Computed values

tetragonal ZnPb3S4 in P4/mmm, on the lattice of Pb3SnS4 by HSE (remark: without LO-TO splitting) → top optical phonon 320 cm⁻¹
hexagonal AlInNb4C2 in P-6m2 by GGA-PBEsol (remark: without LO-TO splitting) → top optical phonon 651 cm⁻¹
rhombohedral Al4CoRu2 in R-3m, -1% uniaxial strain along [11-20] by GGA-PBEsol (remark: without LO-TO splitting) → top optical phonon 360 cm⁻¹
orthorhombic Pt2Ru in Immm by GGA-PBEsol (remark: without LO-TO splitting) → top optical phonon 182 cm⁻¹
tetragonal CuNiZr in I4mm, on the lattice of TiNiCu by r²SCAN (remark: without LO-TO splitting) → top optical phonon 300 cm⁻¹
trigonal Zn5Mg3S5Se3 in P3m1 by GGA-PBEsol (remark: without LO-TO splitting) → top optical phonon 406 cm⁻¹
rhombohedral Au3Sr2Si in R-3m by PET-OMat-S (machine-learned potential) (remark: without LO-TO splitting) → top optical phonon 173 cm⁻¹
tetragonal SnScTe in P4/nmm, at 4 GPa by PET-OMat-S (machine-learned potential) (remark: without LO-TO splitting) → top optical phonon 217 cm⁻¹
Mg2Bi2O7 in C2/m, on the lattice of Mg2V2O7 by r²SCAN (remark: without LO-TO splitting) → top optical phonon 1014 cm⁻¹
tetragonal Ni2ScSi2 in I4/mmm by GGA-PBEsol (remark: without LO-TO splitting) → top optical phonon 474 cm⁻¹
orthorhombic CaGe in Cmcm, +1.5% biaxial strain in the (001) plane by HSE (remark: without LO-TO splitting) → top optical phonon 221 cm⁻¹
In2Ga2PAs3 in P3m1, +3.6% uniaxial strain along [0001] by LDA (remark: without LO-TO splitting) → top optical phonon 316 cm⁻¹
chalcopyrite silver aluminum telluride by HSE (remark: without LO-TO splitting) → top optical phonon 317 cm⁻¹
orthorhombic Ta2Zr2SiGe in Imma by HSE (remark: without LO-TO splitting) → top optical phonon 352 cm⁻¹
tetragonal Ca2Sr2P2S in I4/mmm by HSE (remark: without LO-TO splitting) → top optical phonon 464 cm⁻¹
monoclinic CaSr2BaTe4 in P2/m by PET-MAD-S 1.6+D3(BJ) (machine-learned potential) (remark: without LO-TO splitting) → top optical phonon 175 cm⁻¹